Simulation summary

r2SCAN+rVV10 predicts that an unsupported (011) nanosheet comprising 8 cationic layers of m-ZrO2 (P21/c) (with 1 HF taken up on each face per 38 Å² cell) (remark: not checked against measurements) has an average bond length in cation layer 1 from the surface (averaged over both surfaces) of 2.092 Å, an average bond length in cation layer 2 from the surface (averaged over both surfaces) of 2.141 Å, an average bond length in cation layer 3 from the surface (averaged over both surfaces) of 2.140 Å and an average bond length in cation layer 4 from the surface (averaged over both surfaces) of 2.141 Å.
r2SCAN+rVV10 gives an unsupported (111) nanosheet comprising 8 cationic layers of m-HfO2 (P21/c) (with 4 × (O replaced by 2 F) on each face per 49 Å² cell) (remark: not checked against measurements) an average bond length in cation layer 1 from the surface (averaged over both surfaces) of 2.084 Å, an average bond length in cation layer 2 from the surface (averaged over both surfaces) of 2.126 Å, an average bond length in cation layer 3 from the surface (averaged over both surfaces) of 2.124 Å and an average bond length in cation layer 4 from the surface (averaged over both surfaces) of 2.125 Å.
r2SCAN+rVV10 predicts that a free-standing (101) slab of nonpolar orthorhombic (Pbcn) Hf0.5Zr0.5O2 with 8 cation layers (indexed on a 4.9 × 5.7 × 5.2 Å cell, Hf and Zr in alternate planes, bare) (remark: not checked against measurements; it may have no barrier to the lower form; only metastable) has a mean bond length in cation plane 1 from the higher-E_vac surface of 2.089 Å, a mean bond length in cation plane 2 from the higher-E_vac surface of 2.109 Å, a mean bond length in cation plane 3 from the higher-E_vac surface of 2.081 Å, a mean bond length in cation plane 4 from the higher-E_vac surface of 2.088 Å, a mean bond length in cation plane 5 from the higher-E_vac surface of 2.086 Å and a mean bond length in cation plane 6 from the higher-E_vac surface of 2.078 Å.